DFT results

Compound & Space group & Functional & Result \\
\hline
hexagonal Y2RbCsS4 & P-6m2 & r2SCAN+rVV10 & zz component of the Cs electric-field-gradient tensor in its principal axis system -18.4 ×10²¹ V/m²; (Vxx − Vyy)/Vzz at the Cs site 0.00; absolute value of the nuclear quadrupole coupling constant of cesium 1.53 MHz; highest NQR transition frequency for Cs 0.327 MHz; zz component of the Rb electric-field-gradient tensor in its principal axis system -7.22 ×10²¹ V/m²; (Vxx − Vyy)/Vzz at the Rb site 0.00 \\
trigonal K2S2O6 & P321 & DFT-r2SCAN & electron eff. mass (ab plane) 3.1 mₑ; conduction-band effective mass along c 1.5 mₑ \\
monoclinic PuLiO4 & P2_1/c & DFT-r2SCAN & hole effective mass along the b axis 4.1 mₑ; hole eff. mass (9° from ab-plane normal) 4.6 mₑ; m* of holes at 9° from the a-axis 11 mₑ \\
tetragonal CuPdCo & P4/nmm & r2SCAN with spin–orbit coupling & MAE per unit volume 0.70 MJ/m³; magneto-crystalline anisotropy energy E_MCA 0.16 meV per magnetic atom; anisotropy field 2.6 T; κ (magnetic hardness) 1.41; theoretical maximum energy product 87 kJ/m³; spin part of the magnetisation 0.66 T \\
Zr2Co2Si & C2/c & DFT-r2SCAN & absorption cross section per particle volume (C_abs/V) for a small sphere immersed in water, 400 to 700 nm 15 μm²/μm³; absorption cross section per particle volume (C_abs/V) for a small sphere immersed in water, 700 to 1350 nm 4.3 μm²/μm³ \\
trigonal SrGeSeO6 & P312 & DFT-r2SCAN & average net Bader charge per Sr atom 1.72 e; average net Bader charge per Ge atom 2.54 e; average net Bader charge per Se atom 2.91 e; average net Bader charge per O atom -1.19 e \\
HfNiPb & F-43m & DFT-HSE06 & calculated smallest valence-to-conduction band separation at the same k-point 1.52 eV; calculated Eg^dir (with SOC) 1.01 eV \\
monoclinic ScLa4S7 & Cm & r2SCAN+rVV10 & average net Bader charge per La atom 1.86 e; average net Bader charge per Sc atom 1.83 e; average net Bader charge per S atom -1.32 e \\
monoclinic AlSe & C2/m & r2SCAN+rVV10 & calculated smallest valence-to-conduction band separation at the same k-point 2.06 eV \\
monoclinic TcThRbN4 & P2_1/m & DFT-HSE06 & calculated band gap 3.0 eV \\
Mn2P3O10 & P-1 & r2SCAN+U & modulus of rigidity 20.0 GPa; E-modulus 52.1 GPa; Poisson's ratio σ 0.30; density 2.62 g/cm³; K 35.6 GPa; universal elastic anisotropy index 2.5 \\
tetragonal Sn3Zn4MgBa2 & P-4m2 & DFT-r2SCAN & product of resistivity and electron mean free path along the least favourable axis 68.6 ×10⁻¹⁶ Ω m² \\
orthorhombic Rb5As2Br2 & Cmce & r2SCAN+rVV10 & calculated band gap 0.2 eV \\
tetragonal MgNa2SiSe4 & I-4 & DFT-HSE06 & calculated band gap 3.5 eV \\
Cu6Fe2SnS8 & P-4m2 & DFT-r2SCAN & zz component of the Sn electric-field-gradient tensor in its principal axis system -0.071 ×10²¹ V/m²; (Vxx − Vyy)/Vzz at the Sn site 0.00 \\
orthorhombic In3Zr2Mg3 & Pmmm & DFT-r2SCAN & wavelength at the reflectance minimum 400 nm; reflectivity at the dip wavelength 43 % \\
GaKSi3O8 feldspar & P-1 & r2SCAN shifted to the HSE06 gap & direct absorption onset at α = 1 μm⁻¹ 7.02 eV; calculated absorption onset energy minus bandgap 0.51 eV; direct absorption onset at α = 10 μm⁻¹ 8.17 eV; absorption coefficient at 589 nm from direct transitions 0.00 per μm; ideal PCE at 0.5 μm absorber thickness (direct transitions only) 0.0 % \\
tetragonal PdRhCa2 & P4/mmm & DFT-r2SCAN & width of the hyperbolic region 0.00 eV; mean interband ε″ (800–2500 nm) 31 \\
trigonal Ir2Ni & P-3m1 & DFT-r2SCAN & nickel 3d occupation number per atom 8.7; EF-referenced center of mass of the occupied Ni 3d partial DOS -2.05 eV; iridium 5d occupation number per atom 7.9; EF-referenced center of mass of the occupied Ir 5d partial DOS -3.83 eV \\
tetragonal Ga2MnV & P4/mmm & DFT-r2SCAN & imaginary part of the interband dielectric function at 0.5 eV 58; imaginary part of the interband dielectric function at 0.75 eV 53; imaginary part of the interband dielectric function at 1 eV 30; imaginary part of the interband dielectric function at 1.25 eV 18; imaginary part of the interband dielectric function at 1.5 eV 16; imaginary part of the interband dielectric function at 2 eV 15 \\
YZr4O9 & P1 & DFT-r2SCAN & saturation magnetization 0.068 T \\
YPd2Zn5 & Immm & DFT-r2SCAN & reflectivity (450 nm) 57 %; reflectivity (550 nm) 74 %; reflectivity (633 nm) 80 %; reflectivity (650 nm) 81 % \\
monoclinic NiFe3As4 & Pm & DFT-r2SCAN & product of resistivity and electron mean free path along the least favourable axis 53.7 ×10⁻¹⁶ Ω m²; transport spin polarization 64 % \\
hexagonal Nb3SnSe6 & P6_322 & DFT-r2SCAN & average net Bader charge per Sn atom 1.04 e; average net Bader charge per Nb atom 1.42 e; average net Bader charge per Se atom -0.88 e \\